First-principles data

Within GW (G0W0@r2SCAN), Mo substituting for Ta in B-Ta2O5 (space group C2/c) (12.5% Mo) is found to have a calculated width of the largest electronic gap close to EF of 1.934 eV and a calculated ε(lowest unoccupied) − ε(highest occupied) of 1.916 eV. As measured, Ta2O5 (phase not stated) has a band gap of 4.0 eV (n-type).

Te substituting for Se in a sheet of Ni2SeS3 (1 in 6) was studied in r²SCAN (remark: doubtful), where its IP equals 5.52 eV.

The (100) surface of YNiP2 (space group I-4m2) (3.8 Å film) was studied in HSE, where its work function Φ equals 4.06 eV.

GaMoO4 (space group I41md) was studied in BEEF-vdW (remark: doubtful: it includes the strain energy of another functional's geometry), where its ΔHf equals -1.83 eV per atom.